HSE06 hybrid DFT gives the (10-10) surface plane of hexagonal Ca6NiAs2 (calcium nickel arsenide) (P-62m) (13.6 Å slab) (remark: doubtful: it includes the strain energy of another functional's geometry) a surface energy of 0.41 J/m².

r2SCAN meta-GGA gives tetragonal Ni2AuCuN (nickel gold copper nitride) (P4/mmm) a lattice constant a of 3.778 Å, a lattice constant c of 3.938 Å, a density of 11.58 g/cm³, a mean distance to the nearest neighbour of 2.062 Å and a mean distance from Ni to its 2 nearest neighbours of 1.889 Å.

r2SCAN-L predicts that the (110) surface plane of tetragonal Ta3Ag2 intermetallic (I4/mmm) (9.5 Å slab) (remark: doubtful: it includes the strain energy of another functional's geometry) has a surface energy of 1.83 J/m².

HSE06 hybrid DFT gives the (100) surface plane of tetragonal TiCoNiZn intermetallic (I-4m2) (3.8 Å slab) a density of states within about 0.2 eV of the Fermi level of 0.649 states/eV per atom.